## C$_{3}$H$_{12}$AlN (space group R3m), (11$\bar{2}$0)-plane biaxial strain: +2.4%
r2SCAN meta-GGA results
effective mass of electrons: 1.52 mₑ

## Mn1 P2 Pd1 Zr4 (space group Pm)
DFT (PBEsol) results
N(E) within ~0.2 eV of E$_{F}$: 0.775 states/eV per atom
spin polarisation in the vicinity of the Fermi level: -5.06 %
max. atomic spin moment m$_{s}$: 1.681 Bohr magnetons

## ordered Si$_{0.5}$Ge$_{0.5}$ (space group I$\bar{4}$m2)
revTPSS results
calculated E$_{gap}$: 0.0 eV
measured: Si0.5Ge0.5 (alloy, amorphous): optical gap = 1.43 eV (film, hydrogenated a-Si,Ge:H, about 50 at.% Ge, magnetron sputtered, Tauc plot)

## ordered Cu$_{2}$ZrTe$_{2.5}$S$_{0.5}$ (space group Cm), (001)-plane biaxial strain: +1.5%
DFT (PBEsol) results
mean atomic volume: 24 Å3/atom

## Pb5Ge6C (space group Pm)
PET-OMAD-S (machine-learned potential) results
remark: doubtful: it relaxed to a cell whose proportions differ from the given one's by over 8%
bulk elastic modulus: 37 GPa

## Pt2 Sn1 Sr5 (space group I4/mcm)
SevenNet-l3i5 (machine-learned potential) results
remark: without LO-TO splitting
maximum zone-center phonon frequency (no LO-TO splitting): 126 1/cm

## BaPbHf2O6 (space group Pmm2)
DFT (PBEsol) results
effective mass of electrons: 0.95 mₑ

## Al2 C2 Cr3 Mo1 (space group P3m1)
SevenNet-l3i5 (machine-learned potential) results
C$_{44}$: 67.35 GPa
polycrystalline Poisson's ratio ν (Hill average): 0.323
longitudinal sound velocity v$_{l}$ (polycrystalline): 6.596 km/s
transverse elastic wave velocity in the polycrystal: 3.376 km/s
Debye temperature (elastic): 495.2 K